wurtzite gallium(III) nitride, fluorine-zinc pair (F_i–Zn_Ga), charge -1, spin 1/2, about Cs symmetry, nucleus: Ga with 4 N at 1.95 to 1.96 Å, 2.68 Å from the atom with the most spin / HSE06 (remark: the isotropic part lacks core polarization) / Fermi contact term for ⁶⁹Ga -27.5 MHz / axial hyperfine coupling constant b of ⁶⁹Ga (with A∥ = a + 2b) 0.77 MHz
C-type (bixbyite) In2O3(111) without adsorbates, O atom (bonded to H and C, and to In of the surface; donating an H bond to O) of intact adsorbed MeOH, θ = 0.56 nm⁻² / r2SCAN ΔSCF on r2SCAN+rVV10 geometries (remark: not checked against measurements) / O 1s core-electron binding energy shift (ΔCEBE) relative to O bonded to H and C in an isolated methanol molecule -0.84 eV / initial-state part of the O 1s shift (relative to O bonded to H and C in gaseous MeOH) 1.34 eV / final-state (screening) part of the O 1s shift (relative to O bonded to H and C in gaseous MeOH) -2.18 eV
HZO (P-1), substitutional erbium impurity at the zirconium site (ErZr), alloy with ordered site occupancies / DD-RSH-CAM (remark: a charge may not be stable; a further charge may be stable; this method missed its lab check) / maximum stable charge state, q_max 1 e
diamond cubic silicon, iron-gold pair (Fe_i–Au_Si), charge +1, spin 1, about Cs symmetry, nucleus: Si with 4 Si at 2.34 to 2.40 Å and 1 Fe at 2.57 Å, 2.57 Å from the atom with the most spin / HSE06 (remark: may be spin-contaminated) / atomic spin population (Voronoi partitioning) 0.013 electrons / PAW-sphere s spin population of the atom 0.003 electrons / local p-channel spin population (PAW-sphere projection) 0.015 electrons / d-orbital spin population in the atom's PAW sphere -0.006 electrons
3C-silicon carbide, interstitial iron atom (Fe_i), ground-state configuration along the migration path / r²SCAN (remark: not checked against measurements) / elastic dipole P at charge +2, Fermi level at the valence band maximum, with Pij = P δij (positive for expansion of the host) 9.1 eV
monolayer PtS2 on a polar monolayer of α-In2Se3-type Ga2Te3, 2×2 on √3×√3 cells, rotated by 30°, the polar layer strained to fit, the polar layer's dipole away from PtS2, which lies on its sixfold side / optB86b-vdW (remark: not checked against measurements; rough, as the gap is nearly or fully closed) / conduction band offset ΔEc (PtS2 minus polar layer) 0.575 eV / conduction band minimum of PtS2 relative to the vacuum level below the polar layer -3.785 eV
gas-phase oxidative-addition pathway from W(CO)5 + HF to WHF(CO)5 / transition-state theory with Eckart tunneling on ωB97M-V//ωB97X-D3(BJ) (remark: this method missed its lab check on rates; may be far slower at low pressure) / decadic logarithm of the reaction rate constant in cm³ per molecule per second at 100 °C in the high-pressure limit -19.8 / decadic logarithm of the reaction rate constant in cm³ per molecule per second at 200 °C in the high-pressure limit -18.3 / decadic logarithm of the reaction rate constant in cm³ per molecule per second at 300 °C in the high-pressure limit -17.2 / decadic logarithm of the reaction rate constant in cm³ per molecule per second at 400 °C in the high-pressure limit -16.5
monoclinic gallium(III) oxide, zinc-nitrogen pair (ZnGa–NO), most stable geometry for each charge state / DD-r2SCAN (remark: the pair may not be bound; the supercell may bias an open shell's anisotropy; not checked against measurements) / minimum principal component of the elastic dipole tensor, charge state -1, Fermi level at the valence band maximum (positive for expansion) 4.3 eV / intermediate principal value of the elastic dipole tensor (positive = expansive) for charge state -1, Fermi level at the VBM 7.2 eV / elastic dipole tensor, max. principal value (q = -1, EF at VBM, > 0 for expansion) 10.1 eV
low-density a-InGaZnO4 model with ρ = 4.75 g·cm⁻³, Ga atom (neighbours O at 1.84, 1.87 and 1.88 Å; H at 1.61 Å; nearest metal Zn at 3.18 Å; 1.61 Å from the defect) at an O vacancy holding two H (charge 0; as two H on metals; the missing O was bonded to 2 In, 1 Ga and 1 Zn; nearest metals In at 2.0 Å, Ga at 2.3 Å, Zn at 2.6 Å, In at 2.6 Å and Zn at 3.5 Å) / r²SCAN (remark: such values missed their lab check; a learned potential made the glass; includes a lasting rearrangement of the glass) / nuclear quadrupole coupling constant C_Q of ⁷¹Ga 11.2 MHz / electric field gradient asymmetry parameter 0.64
the reaction Rh(CH2CHCHCH2)(Cp)* → Rh(Cp)* + CH2CHCHCH2* on Rh(211) precovered with 1.7 (Cp) per nm², 1.78 nm² cell / harmonic transition-state theory on RPBE//rev-vdW-DF2 (remark: the layer rearranges into a higher form than its reference, and a lower one may exist; the search may have missed a lower arrangement of the layer; may be too fast, as any rise to the separated fragments isn't counted) / log10 γ (reaction probability per gas-phase collision with the surface, no blocking by the layer, 300 °C) -13.2
bare TiSi2 (001) substrate (C54 phase), C atom (bonded to 3 H and N, and to Ti of the surface; one of 2 alike) of intact adsorbed Ta(NMe2)5, θ = 0.64 nm⁻² / r2SCAN+rVV10 (remark: the thin slab distorts; the surface is metastable, as it has a lower form; at best metastable, as a reacted form is lower) / shortest C-H bond distance 1.10 Å / longest C-H bond distance 1.12 Å / internuclear distance of the carbon-nitrogen bond 1.43 Å / C–Ti(surf) bond length 2.72 Å / height above the topmost non-hydrogen atom of the adsorbate-free surface 2.7 Å
initially bare GaAs(110), after adsorbing 26.6 O per nm², reaction H2O(g) → O(surface) + H2(g), 1.35 nm² cell / r2SCAN+rVV10 (remark: this method missed its lab check on metals; a rebuilt layer, which a real surface needn't reach) / coverage-averaged reaction energy, 0 → this coverage 0.03 eV
elementary step chd* → cyclo[CH2CHCHCHCHCH]* + H* on Mo(110) with coadsorbed O at 10.7 per nm², 1.12 nm² cell, chd: 1,3-cyclohexadiene / rev-vdW-DF2 (remark: the layer has a lower arrangement that the search missed; the layer rearranges into a higher form than its reference, and a lower one may exist) / C-H separation at the saddle point for the dissociating bond 1.56 Å / imaginary frequency of the transition state (magnitude, rigid slab) 694 1/cm / q_Bader(ads) at the TS -0.62 e / zero-point energy correction to the forward activation energy -0.14 eV
C at the coincidence interface of W(001) with TiN(001), one solute atom per 0.80 nm², matched at 8:9 surface cells, rotated by 45°, TiN strained by -0.2% and -0.2% / r²SCAN (remark: this method missed its lab check; an idealized interface, with no sites tried inside the TiN) / effect of solute on work of separation, per solute atom, Rice-Wang (positive = cohesion-enhancing, negative = embrittling), W-side fracture surface carrying the solute -1.16 eV / ΔW_sep per unit area, solute staying with the W slab on separation -0.23 J m-2
SiH3CH3 adsorbed on Co-precovered (5.4 nm⁻²) Si-terminated CoSi2(111), 1.12 nm² surface supercell / rev-vdW-DF2 (remark: an adsorbed state may be short-lived; it may split as it lands) / net Bader charge of the adsorbate -0.04 e / adsorption-induced work function shift Δφ -0.09 eV / ω_max of the adsorbate (harmonic) 3024 1/cm
β-Si3N4 (0001) facet functionalized with NH2 at 6.0/nm² and NH at 6.0/nm², C atom (in a molecule with no bond to the surface; bonded to 3 H and C; one of 2 alike) of intact adsorbed Ru(EtCp)2, θ = 0.67 nm⁻² / r2SCAN ΔSCF on r2SCAN+rVV10 geometries (remark: its lab check passed, but had no case like this) / EB(C 1s) (adsorbate-free surface E_vac = 0, calibrated to one experimental line) 289.11 eV